PBEsol gives a neutral Hf vacancy (site 2 of 2) in ordered Hf0.75Zr0.25O2 (Pmm2) (calculated in a cell of 24 atoms) (remark: doubtful) a total magnetic moment per cell of 4 μB. PBE gives N substituting for O (2-fold site) in BaSr2MgGe2O8 (P-3m1) (1 in 16) a total magnetic moment per cell of 1 μB and a maximum spin magnetic moment on a single atom of 0.549 μB. PBEsol gives a neutral In vacancy in LiInSnO4 (Pmc21) (calculated in a cell of 28 atoms) a total magnetic moment per cell of 3.001 μB and a maximum spin magnetic moment on a single atom of 0.513 μB. r2SCAN gives Mg substituting for Sc in ScVBr6 (P-31m) (1 of 6 replaced) a total magnetic moment per cell of 11 μB and a maximum spin magnetic moment on a single atom of 1.849 μB. WC predicts that Bi substituting for Se (site 3 of 5) in a sheet of Sn3SSe5 (1 of 15 replaced) (remark: doubtful) has a total magnetic moment per cell of 0.911 μB. LDA gives a neutral Se vacancy in ZrSSe (P3m1) (calculated in a cell of 27 atoms) a total magnetic moment per cell of 0.000 μB and a maximum spin magnetic moment on a single atom of 0.000 μB. SCAN gives N substituting for O (next to 3 Mg and 2 Zn) in MgZnO2 (P-6m2) (25% N) a total magnetic moment per cell of 1 μB and a maximum spin magnetic moment on a single atom of 0.211 μB. r2SCAN predicts that a neutral Ti vacancy in pyrochlore La2Ti2O7 (Fd-3m) (44-atom cell) has a total magnetic moment per cell of 4 μB and a maximum spin magnetic moment on a single atom of 0.636 μB. PBE gives Pb substituting for Tl (site 1 of 2) in Cs2Tl2Cl3F3 (R3m) (1 of 6 replaced) (remark: doubtful: the moment doesn't fit the electron count, so bands are partly filled on this k-mesh) a total magnetic moment per cell of 0.556 μB and a maximum spin magnetic moment on a single atom of 0.083 μB. PBEsol gives a neutral F vacancy (site 3 of 4) in Mg3NiF8 (P2/m) (24-atom cell) a total magnetic moment per cell of 3 μB and a maximum spin magnetic moment on a single atom of 1.420 μB. r2SCAN predicts that a neutral Sn vacancy in ordered Sn0.125Ge0.125Si0.75 (R3m) (calculated in a cell of 32 atoms) (remark: doubtful: the moment doesn't fit the electron count, so bands are partly filled on this k-mesh) has a total magnetic moment per cell of 1.407 μB and a maximum spin magnetic moment on a single atom of 0.162 μB. HSE06 predicts that Li substituting for Zn in K4ZnAsP (R3m) (1 of 4 replaced) (remark: doubtful) has a total magnetic moment per cell of 1 μB. PBE predicts that a neutral Si vacancy in SnSiO4 (P-421m) (24-atom cell) (remark: doubtful) has a total magnetic moment per cell of 3.969 μB. r2SCAN gives In substituting for Cd (site 2 of 5) in Cd5ZnS5Se (P3m1) (1 in 20) (remark: doubtful: the moment doesn't fit the electron count, so bands are partly filled on this k-mesh) a total magnetic moment per cell of 0.778 μB and a maximum spin magnetic moment on a single atom of 0.097 μB. r2SCAN gives a neutral As vacancy (site 3 of 6) in In5AlAs6 (P3m1) (calculated in a cell of 36 atoms) (remark: doubtful) a total magnetic moment per cell of 1 μB. r2SCAN predicts that As substituting for Se in LiGaSSe (Pmn21) (25% As-doped) (remark: doubtful: the moment doesn't fit the electron count, so bands are partly filled on this k-mesh) has a total magnetic moment per cell of 0.500 μB and a maximum spin magnetic moment on a single atom of 0.188 μB.